In4Ga3AlSe8 (P-42m), neutral Se vacancy (next to 1 Al and 1 Ga), 32-atom cell by r²SCAN -> density of states within about 0.4 eV of the Fermi level 0.135 states/eV per atom
AlCu5Pt4 (P-1) by r2SCAN+SOC -> density of states within about 0.4 eV of the Fermi level 0.382 states/eV per atom
MoNb6TaC4 (P3m1), neutral V(Mo) center, periodic cell with 48 atoms by HSE06 -> density of states within about 0.4 eV of the Fermi level 0.297 states/eV per atom
Ir5RhPt2Al8 (Fmmm) by MS-PBEl -> density of states within about 0.4 eV of the Fermi level 0.248 states/eV per atom
Ca2Zn3InGa4 (C222) by r2SCAN+SOC -> density of states within about 0.4 eV of the Fermi level 0.285 states/eV per atom
CoNb4P (P4/mcc), Te(P) center, substitution level 1/4 by r²SCAN -> density of states within about 0.4 eV of the Fermi level 0.780 states/eV per atom
TiSi2 (P3_212), Mg(Si) center, substitution level 1/18 by PBEsol -> density of states within about 0.4 eV of the Fermi level 0.499 states/eV per atom
1T-VS2, Cl(S) center, substitution level 1/18 by HSE06+D3(BJ) -> density of states within about 0.4 eV of the Fermi level 0.118 states/eV per atom, spin polarisation near the Fermi level 89.47 %, net spin moment of the cell 10 μB, largest spin moment on one atom 1.428 μB
IrTa (Pmma), Cr(Ir) center (site 1 of 2), substitution level 1/12 by PBEsol -> density of states within about 0.4 eV of the Fermi level 0.812 states/eV per atom
Co3U2Si (P6_3/mmc) by PBEsol -> density of states within about 0.4 eV of the Fermi level 1.571 states/eV per atom, spin polarisation near the Fermi level 3.07 %, largest spin moment on one atom 0.110 μB
CsCl-type AlIr, Sb(Ir) center, substitution level 1/16 by OFR2 -> density of states within about 0.4 eV of the Fermi level 0.356 states/eV per atom
Cu2Rh4Sc2B (I4/mmm) by r²SCAN -> density of states within about 0.4 eV of the Fermi level 0.334 states/eV per atom